Simulation summary

Task: estimate the r2SCAN+U result for the (1 1 0) face of Mn3Zn2O8 (space group P4332).
Answer: ionization energy 7.45 eV